First-principles data

- Al_Zn near the a-Al$_{2}$O$_{3}$/a-InGaZn$_{4}$O$_{7}$ interface, 3.8 Å into the amorphous InGaZn4O7 from interface 2, at a site bonded to 5 O: TASK (remark: one site in one model; shallow levels aren't counted) stable charge state across the a-InGaZn$_{4}$O$_{7}$ band gap 1 e